LAK on r²SCAN geometries predicts that an O atom (bonded to 4 Zn; 2.87 Å from the defect) at an O vacancy holding one H (charge -1; as H on metal; the missing O was bonded to 2 In and 2 Zn; nearest metals Zn at 1.9 Å, In at 2.0 Å, In at 2.5 Å, Zn at 2.8 Å and In at 3.5 Å) in amorphous InGaZnO4 quenched at 270 K/ps (remark: such values missed their lab check; a learned potential made the glass; metals trap two of the electrons, and in HSE06 such forms are almost never as stable as charge +1; includes a lasting rearrangement of the glass) has a quadrupole coupling C_Q of ¹⁷O of 0.48 MHz. DD-PBE0 on HSE06 geometries predicts that the vacancy-H pair (V(Ga)–H(i)) in hexagonal GaN (charge 0, spin 1, about Cs symmetry, nucleus: Ga with 4 N at 1.89 to 1.98 Å, 4.7 Å from the atom with the most spin) (remark: the isotropic part lacks core polarization) has an isotropic ⁶⁹Ga hyperfine coupling a of -10.6 MHz and an axial ⁶⁹Ga hyperfine coupling b (A∥ = a + 2b) of 1.02 MHz.